Ge(100)-(2×1), with one OH and one H on each dimer, and every OH on the same side of the row, etch step (*Ge)2(*GeH)Ge(OH) + HBr(g) → (*Ge)(*GeH)GeBr(OH) + *GeH (HBr breaking the Ge-Ge back bond), at the Ge that starts bonded to O at 1.80, Ge at 2.44, Ge at 2.45 and Ge at 2.52 Å, whose 2.44 Å bond breaks, 1.28 nm² cell
functional: r2SCAN+rVV10
newly formed Ge–Br bond distance in the product state: 2.38 Å
newly formed Ge–H bond distance in the product state: 1.53 Å